amorphous InGaZnO4 of low density (5.53 g/cm³), O atom (neighbours Ga at 1.82 Å (which has 4 O), Zn at 1.94 Å (4 O), Zn at 2.00 Å (4 O), Zn at 2.27 Å (4 O); 2.47 Å from the defect) at interstitial H (charge 0; as H on metal; nearest metals Zn at 1.8 Å, Zn at 1.8 Å, Zn at 2.5 Å, Zn at 2.6 Å and Ga at 2.8 Å) / DFT-r2SCAN (remark: a learned potential made the glass; the structure isn't a minimum in HSE06; this form is never the stable one in HSE06) / one-third of the trace of the ¹⁷O hyperfine tensor -28.0 MHz / oxygen-17 principal hyperfine parameter A of smallest magnitude -8.9 MHz / intermediate-magnitude principal value of the ¹⁷O hyperfine tensor -9.0 MHz / ¹⁷O hyperfine principal value (largest in magnitude) -66.0 MHz